Nb(110) + 9.8 N/nm² (adsorbed on the bare surface), removal of one surface atom as Nb(g), 0.92 nm² cell by RPBE//r2SCAN+rVV10 (remark: not checked against measurements; a rebuilt layer, which a real surface needn't reach; an upper bound) => ΔE$_{removal}$ at the most favorable site found, with any ligands drawn from the surface 6.61 eV
initial complex formed between MoCl$_{2}$F$_{3}$ and HF in the gas phase before protolytic cleavage to MoClF$_{4}$ and HCl, doublet by ωB97X-D3(BJ) => H–Cl distance (bond formed in the reaction) 2.50 Å, H–Cl Mayer BO (bond made in the reaction) 0.05